First-principles data

A vanadium-on-Ga substitution in Al₇GaN₈ (space group #8) (atomically ordered alloy) was studied in DD-RSH-CAM, where its distance from the V atom to its nearest neighbour, N (charge -1) equals 2.07 Å and its displacement of the V atom from the lattice site (charge -1) equals 0.06 Å.